Simulation summary

GaN (gallium mononitride), Au at an interstitial site, charge +2, spin 1/2, about Cs symmetry, nucleus: Ga with 4 N at 1.95 to 1.98 Å, 2.75 Å from the atom with the most spin by DD-PBE0 on HSE06 geometries (remark: the isotropic part lacks core polarization) → isotropic hyperfine parameter a(⁶⁹Ga) -14.3 MHz, b(⁶⁹Ga) (axial hf term, A∥ = a + 2b) 0.61 MHz
wurtzite AlN with Li on 4.17% of the cation sites and Ta on 4.17% of the cation sites, stress-free, one quasi-random Al44Li2Ta2N48 cell, uniform polarization reversal through the layered hexagonal structure by HSE06 on r2SCAN+rVV10 geometries → theoretical bandgap energy (at the transition state) 2.99 eV
monoclinic hafnium(IV) oxide, complex of a substitutional S impurity at the O site and H at an interstitial site, 3-fold Hf-coordinated O site, mean distance 2.08 Å, total magnetic moment 0 μB for q = +3 and 1 μB for q = +2 by HISS (remark: it has rearranged away from the named sites; a lower electronic state was found; one charge is never the lowest (negative U); the host also self-traps holes; such barriers missed their lab check, and real ones can be far lower) → classical activation energy for hole capture at charge +2, from the CC diagram 0.00 eV, nonradiative hole capture barrier in the Marcus approximation, charge state +2 before capture 0.01 eV
loss of H⁺ from the neutral complex [WO2(C2H4NO2)(C2H5NO2)(OH)] to give [WO3(C2H4NO2)(C2H5NO2)]⁻ in water, ligand, in any protonation state: glycinate by DLPNO-CCSD(T)/CBS//B3LYP-D4 plus ωB97M-V/SMD solvation with no outer waters and a literature proton hydration energy (remark: the same calculation in ωB97M-V/SMD missed its lab check; the method's mean absolute error on like measurements is 4.4 log units) → pKa value at 25 °C 7.1
amorphous SiO2 with 4.1 OH/nm², band of the Si-O stretch of OH bonded to Si (the lower in wavenumber of 2 such; 2 modes per cell) at the reacting site after the step O-H* + SiMe3(OEt) → O-SiMe2(OEt)* + CH4, 1.5 nm² surface cell by rev-vdW-DF2 (remark: not checked against measurements; one small patch, and a learned potential made the glass; the product may have lower forms) → infrared intensity per cell for polarization perpendicular to the surface 35 km/mol
interstitial O near the interface of Al2O3 on cation-terminated In0.5Ga0.5As(001), 0.7 Å into the In0.5Ga0.5As from interface 2, the lower cation-terminated (001) face of In0.5Ga0.5As against Al2O3, bonded to 1 As + 1 In at charge +2, bonded to 1 Al + 1 Ga + 1 In at charge -2, Fermi level at the VBM of In0.5Ga0.5As, against O2 molecules by hybrid DFT (HSE06) (remark: one site in one model; includes a wider rearrangement of the stack; the defect moves or rebonds away from this site; a charge may be bound only by the small cell; its depth differs with its charge; not checked against measurements) → ΔHf (q = -2) -0.20 eV
zinc-blende ZnSe (F-43m), In on Zn's site next to a vacancy of Zn, charge -1, atom: In with 4 Se at 2.53 to 2.62 Å, part of the defect by PBEsol ΔSCF on r2SCAN geometries (remark: such values missed their lab check, which had only other elements) → ΔEB(In 3d) relative to In_Zn (q = +1) -0.73 eV
attack of H2O2 on the oxidized tin nitride surface model SnF3-NHSn(OH)3 in water that cleaves Sn–N and leaves O–O intact, 3 additional explicit water molecules, 1 M etchant, pathway in which the metal first binds the incoming group by r2SCAN-D4/SMD//B3LYP-D4 (remark: this method missed its lab check; includes the metal's uptake of water; the metal may hold too few waters; forms with a further bridge, which can be much lower, were left out) → free energy of the product complex with respect to the isolated reactants at 25 °C -199.2 kJ/mol
HCOOH* → CHOH* + O* on Cp-precovered Ru(10-15) (1.8 Cp/nm²), supercell area of 1.69 nm² by RPBE//rev-vdW-DF2 (remark: any barrier to entering the layer is left out) → energy of the activated complex relative to the reactant in the gas phase 0.47 eV
p(2×1)-O/W(110) (0.5 ML, threefold hollow), surface W atom (bonded to 2 O and 10 W, and to Cl of the adsorbate; 1.1 Å below the adsorbate-free surface's top heavy atom) beside the adsorbed product of the step MoO2Cl2 → MoO2Cl* + Cl*, θ = 0.88 nm⁻² by PBEsol ΔSCF on r2SCAN+rVV10 geometries (remark: its lab check passed, but had no case like this; the product may have lower forms) → W 4f7/2 core-level binding energy (CLBE, Fermi-level reference, aligned to one measured peak) 31.82 eV, EB(W 4f7/2) − EB(substrate W 4f7/2) 0.43 eV
Mo substituted for one N atom in the top plane of the N-terminated ε-TaN(10-11) surface, molybdenum relaxes away from the ideal site by RPBE on rescaled rev-vdW-DF2 geometries (remark: the same calculation in rev-vdW-DF2 missed its lab check on pure metals) → replacement energy of N by Mo, with solid Mo as the Mo source and gaseous NH3 minus 3/2 H2 as the N reservoir 3.37 eV
the reaction cyclo[CCCHCHCH]* → CHCHCHCC* on Hf/N-terminated HfN(100) by harmonic transition-state theory on RPBE//rev-vdW-DF2 (remark: the saddle has no imaginary mode on a rigid slab; the barrier may be too low, as DFT didn't follow the whole path) → log10(k1/s⁻¹), forward step, T = 200 °C 0.1, log10(k1/s⁻¹), forward step, T = 300 °C 2.4, log10(k1/s⁻¹), forward step, T = 400 °C 4.1, base-10 logarithm of the reverse reaction rate constant in s⁻¹ at 300 °C 4.6
solution-phase reaction SiHF(SiH3)2 + HOCl → HCl + SiF(OH)(SiH3)2 (solvent: water), 1 M undissociated species in pure water, implicit solvent only by DLPNO-CCSD(T)/CBS//B3LYP-D4 plus ωB97M-V/SMD solvation (remark: checked against only a few measurements) → reaction Gibbs energy ΔrG at 25 °C -352.9 kJ/mol
the reaction Co(acac)2* → Co(acac)* + acac* on Co/Si-terminated CoSi(100) precovered with 3.8 I per nm², 1.56 nm² cell, acac: acetylacetonate by harmonic transition-state theory on optB88-vdW//rev-vdW-DF2 (remark: the same calculation in rev-vdW-DF2 missed its lab check on clean surfaces' barriers; a pose with a barely broken bond is lower; an adsorbed state may be short-lived; the surface itself rearranges; the search may have missed a lower arrangement of the layer; a lower path may have been missed; only an estimate, as no saddle converged; may be too fast, as any rise to the separated fragments isn't counted) → log10(k1/s⁻¹), forward step, T = 200 °C 8.9, log10(k1/s⁻¹), forward step, T = 300 °C 9.6, log10(k1/s⁻¹), forward step, T = 400 °C 10.0
gaseous In(OH)3, name: trihydroxoindium by G0W0@ωB97X-D3(BJ)//ωB97X-D3(BJ) → binding energy of occupied level 1 counted down from the HOMO, degenerate levels counted once 11.5 eV
zinc-blende Si0.5Ge0.5, substitutional Ag impurity at the Si site, an ordered alloy, charge -1, spin 1, about C3v symmetry, nucleus: Ge with 4 Si at 2.40 to 2.41 Å, 6.05 Å from the atom with the most spin, mean of 6 alike by r2SCAN on HSE06 geometries (remark: the ground state is unsure; the isotropic part lacks core polarization) → a_iso(⁷³Ge) -5.90 MHz, b(⁷³Ge) (hyperfine tensor with A∥ = a + 2b) -0.98 MHz